DFT results

amorphous In-Ga-Zn oxide (In:Ga:Zn = 5:1:3), In atom (bonded to 6 O; 3.64 Å from the defect) at an O vacancy with one H 3.7 Å away (charge +1; as H on metal; the missing O was bonded to 3 In and 1 Zn; the metals nearest to the vacant site are Zn at 1.6 Å, In at 2.1 Å, In at 2.6 Å, Zn at 3.0 Å and In at 3.0 Å)
functional: r²SCAN
remark: not checked against measurements; a learned potential made the glass; without the cell's charged background, about 0.2 eV higher per unit of positive charge; with the core hole its sign may differ
initial-state In 1s binding-energy shift (relative to its element's mean in the defect-free film): 0.09 eV
initial-state In 1s binding-energy shift (relative to the same atom without the defect): -0.02 eV

amorphous In-Ga-Zn oxide (In:Ga:Zn = 1:1:2), In atom (bonded to 5 O; 3.58 Å from the defect) at interstitial H (charge -1; as H on metal; nearest metals Zn at 1.6 Å, Ga at 1.7 Å, Ga at 3.5 Å, In at 3.5 Å and In at 3.6 Å)
functional: r²SCAN
remark: not checked against measurements; a learned potential made the glass; usually not the lowest form at this charge; without the cell's charged background, about 0.2 eV higher per unit of positive charge; with the core hole its sign may differ
initial-state In 1s binding-energy shift (relative to its element's mean in the defect-free film): 0.28 eV
initial-state In 1s binding-energy shift (relative to the same atom without the defect): -0.36 eV

amorphous indium gallium oxide with an atomic In:Ga ratio of 1:5, In atom (bonded to 6 O; to 5 O without the defect; 3.61 Å from the defect) at an O vacancy holding one H (charge -1; as H on metal; the missing O was bonded to 3 Ga; nearest metals Ga at 1.6 Å, Ga at 1.8 Å, Ga at 2.5 Å, Ga at 3.4 Å and Ga at 3.6 Å)
functional: r²SCAN
remark: not checked against measurements; a learned potential made the glass; metals trap two of the electrons, and in HSE06 such forms are almost never as stable as charge +1; without the cell's charged background, about 0.2 eV higher per unit of positive charge; with the core hole its sign may differ
initial-state In 1s binding-energy shift (relative to its element's mean in the defect-free film): -0.17 eV
initial-state In 1s binding-energy shift (relative to the same atom without the defect): -0.36 eV

non-crystalline In–Ga–Zn oxide with [In]:[Ga]:[Zn] = 5:1:6, In atom (bonded to 6 O; 3.19 Å from the defect) at an O vacancy holding one H (charge -1; as H on metal; the missing O was bonded to 2 In and 1 Ga; nearest metals Ga at 1.6 Å, In at 1.7 Å, In at 2.4 Å, Zn at 3.3 Å and Zn at 3.7 Å)
functional: r²SCAN
remark: not checked against measurements; a learned potential made the glass; it may ionize in a larger cell; metals trap two of the electrons, and in HSE06 such forms are almost never as stable as charge +1; without the cell's charged background, about 0.2 eV higher per unit of positive charge; with the core hole its sign may differ
initial-state In 1s binding-energy shift (relative to its element's mean in the defect-free film): -0.28 eV
initial-state In 1s binding-energy shift (relative to the same atom without the defect): -0.04 eV

amorphous indium gallium oxide with an atomic In:Ga ratio of 1:1, In atom (bonded to 5 O; 3.81 Å from the defect) at an O vacancy holding one H (charge +1; as H on metal; the missing O was bonded to 1 In and 2 Ga; nearest metals Ga at 1.9 Å, Ga at 1.9 Å, In at 2.4 Å, In at 3.4 Å and Ga at 3.5 Å)
functional: r²SCAN
remark: not checked against measurements; a learned potential made the glass; without the cell's charged background, about 0.2 eV higher per unit of positive charge; with the core hole its sign may differ
initial-state In 1s binding-energy shift (relative to its element's mean in the defect-free film): 0.55 eV
initial-state In 1s binding-energy shift (relative to the same atom without the defect): 0.03 eV

amorphous In-Ga-Zn oxide (In:Ga:Zn = 10:1:1), In atom (bonded to 5 O; to 6 O without the defect; 2.77 Å from the defect) at an O vacancy (charge +2; the missing O was bonded to 3 In and 1 Ga; nearest metals Ga at 2.2 Å, In at 2.3 Å, In at 2.8 Å and Ga at 3.9 Å)
functional: r²SCAN
remark: not checked against measurements; a learned potential made the glass; includes a lasting rearrangement of the glass; without the cell's charged background, about 0.2 eV higher per unit of positive charge; with the core hole its sign may differ
initial-state In 1s binding-energy shift (relative to its element's mean in the defect-free film): 0.02 eV
initial-state In 1s binding-energy shift (relative to the same atom without the defect): -0.19 eV

amorphous In-Zn oxide (In:Zn = 1:1), In atom (bonded to 4 O; 3.74 Å from the defect) at an O vacancy (charge 0; the missing O was bonded to 3 In and 1 Zn; nearest metals Zn at 1.6 Å, In at 2.0 Å, In at 2.0 Å, In at 2.9 Å and In at 3.1 Å)
functional: r²SCAN
remark: not checked against measurements; a learned potential made the glass; with the core hole its sign may differ
initial-state In 1s binding-energy shift (relative to its element's mean in the defect-free film): -0.07 eV
initial-state In 1s binding-energy shift (relative to the same atom without the defect): -0.07 eV

amorphous indium gallium oxide with an atomic In:Ga ratio of 2:1, In atom (bonded to 6 O; 3.45 Å from the defect) at interstitial H (charge -1; as H on metal; nearest metals Ga at 1.6 Å, In at 2.1 Å, In at 2.6 Å, In at 3.2 Å and In at 3.5 Å)
functional: r²SCAN
remark: not checked against measurements; a learned potential made the glass; usually not the lowest form at this charge; without the cell's charged background, about 0.2 eV higher per unit of positive charge; with the core hole its sign may differ
initial-state In 1s binding-energy shift (relative to its element's mean in the defect-free film): -0.12 eV
initial-state In 1s binding-energy shift (relative to the same atom without the defect): 0.00 eV

amorphous indium zinc oxide with an atomic In:Zn ratio of 1:2, In atom (with a share of the trapped electrons; neighbours O at 2.13, 2.14 and 2.16 Å; nearest metal Zn at 2.72 Å; 1.57 Å from the defect) at an O vacancy with one H 2.5 Å away (charge -1; as H on metal; the missing O was bonded to 1 In and 3 Zn; the metals nearest to the vacant site are In at 1.6 Å, Zn at 1.8 Å, Zn at 1.8 Å, Zn at 2.1 Å and In at 3.4 Å)
functional: r²SCAN
remark: not checked against measurements; a learned potential made the glass; it may ionize in a larger cell; metals trap two of the electrons, and in HSE06 such forms are almost never as stable as charge +1; without the cell's charged background, about 0.2 eV higher per unit of positive charge; with the core hole its sign may differ
initial-state In 1s binding-energy shift (relative to its element's mean in the defect-free film): 0.42 eV
initial-state In 1s binding-energy shift (relative to the same atom without the defect): 0.03 eV

amorphous indium gallium oxide with an atomic In:Ga ratio of 3:1, In atom (bonded to 6 O; 3.09 Å from the defect) at interstitial H (charge -1; as H on metal; nearest metals In at 1.8 Å, In at 1.9 Å, In at 3.0 Å, In at 3.1 Å and In at 3.1 Å)
functional: r²SCAN
remark: not checked against measurements; a learned potential made the glass; usually not the lowest form at this charge; without the cell's charged background, about 0.2 eV higher per unit of positive charge; with the core hole its sign may differ
initial-state In 1s binding-energy shift (relative to its element's mean in the defect-free film): -0.03 eV
initial-state In 1s binding-energy shift (relative to the same atom without the defect): 0.01 eV

amorphous In-Ga-Zn oxide (In:Ga:Zn = 1:1:4), In atom (with a share of the trapped electrons; neighbours O at 2.08, 2.09 and 2.12 Å; nearest metal In at 2.77 Å; 3.54 Å from the defect) at interstitial H (charge -1; as a hydroxyl; nearest metals Zn at 2.5 Å, Zn at 2.5 Å, In at 2.7 Å, Zn at 2.7 Å and Zn at 2.8 Å)
functional: r²SCAN
remark: not checked against measurements; a learned potential made the glass; metals trap two of the electrons, and in HSE06 such forms are almost never as stable as charge +1; includes a lasting rearrangement of the glass; without the cell's charged background, about 0.2 eV higher per unit of positive charge; with the core hole its sign may differ
initial-state In 1s binding-energy shift (relative to its element's mean in the defect-free film): 0.20 eV
initial-state In 1s binding-energy shift (relative to the same atom without the defect): 0.57 eV

non-crystalline In–Ga–Zn oxide with [In]:[Ga]:[Zn] = 3:1:2, In atom (bonded to 6 O; 3.30 Å from the defect) at interstitial H (charge +1; as a hydroxyl; nearest metals Zn at 2.3 Å, Zn at 2.5 Å, Zn at 2.8 Å, Ga at 3.1 Å and Zn at 3.1 Å)
functional: r²SCAN
remark: not checked against measurements; a learned potential made the glass; without the cell's charged background, about 0.2 eV higher per unit of positive charge; with the core hole its sign may differ
initial-state In 1s binding-energy shift (relative to its element's mean in the defect-free film): -0.43 eV
initial-state In 1s binding-energy shift (relative to the same atom without the defect): 0.04 eV